Simulation summary

Task: estimate the r²SCAN result for V2MnAl (space group Immm).
Answer: interband ε2 (0.5 eV) 39, interband ε2 (0.75 eV) 24, interband ε2 (1 eV) 19, interband ε2 (1.25 eV) 18, interband ε2 (1.5 eV) 24 and interband ε2 (2 eV) 28